{"compound": "(110) superlattice composed of the perovskites CaTiO3 and CaHfO3", "system": "period: 1 + 1 cation planes, stress: zero, space group: P21/c", "method": "r2SCAN+rVV10", "remark": "not checked against measurements", "O contribution to the valence band maximum": 0.94, "relative contribution of Ti orbitals to the CB edge": 0.80, "relative contribution of Hf orbitals to the CB edge": 0.13, "relative contribution of O orbitals to the CB edge": 0.05}
{"compound": "anatase cell of 16 TiO2 units in which vanadium replaces 1 of the titanium atoms and nitrogen replaces 1 of the oxygen atoms", "system": "most stable of the arrangements considered, mechanically free, symmetry Pm", "method": "r2SCAN+rVV10", "remark": "not checked against measurements", "O contribution to the valence band maximum": 0.70, "N contribution to the valence band maximum": 0.19, "V contribution to the valence band maximum": 0.07, "relative contribution of Ti orbitals to the CB edge": 0.87, "relative contribution of V orbitals to the CB edge": 0.08}